crystal & system & functional & remark & lower limit of log10 of the uptake rate on bare Si over that on Si3N4 (600 °C) & upper limit of log10 of the uptake rate on bare Si over that on Si3N4 (600 °C) \\
\hline
bare Si(100), with buckled dimers (p(2×2)) versus amorphous Si3N4 with 4.3 NH2 and 4.3 NH per nm² & initial uptake of SiH3Cl with no inhibitor, p_precursor = 10 Pa & transition-state theory on rev-vdW-DF2//r2SCAN+rVV10 (no better than guessing on published processes) & this method missed its lab check on sticking probabilities; first steps on ideal surfaces, not a film's selectivity; one patch of a glass that a learned potential made; the limits are for a further step that takes 1 s or no time; the slab has a lower form; this approach missed its lab check on selectivity & 0.3 & 1.4 \\